Computed values

## gas-phase ligand-exchange TS for HfI4 + BCl3 → HfClI3 + BCl2I, step 1 of 2 on the singlet surface
ωB97X-D3(BJ) results
d(Hf–I) for the bond broken by the reaction: 2.74 angstrom
Mayer bond order of the Hf–I bond broken in the reaction: 0.94
d(B–Cl) for the bond broken by the reaction: 1.84 angstrom
Mayer bond order of the B–Cl bond broken in the reaction: 1.00
separation of the hafnium and chlorine atoms between which the reaction forms a bond: 2.74 angstrom
Hf–Cl Mayer BO (bond made in the reaction): 0.36

## HfI4···CH3C(O)OH reactant complex on the gas-phase protonolysis pathway to Hf(CH3C(O)O)I3 + HI, 2S+1 = 1
ωB97X-D3(BJ) results
d(Hf–I) for the bond broken by the reaction: 2.74 angstrom
Mayer bond order of the Hf–I bond broken in the reaction: 0.94
d(H–O) for the bond broken by the reaction: 0.99 angstrom
Mayer bond order of the H–O bond broken in the reaction: 0.87
separation of the hafnium and oxygen atoms between which the reaction forms a bond: 2.20 angstrom
Hf–O Mayer BO (bond made in the reaction): 0.40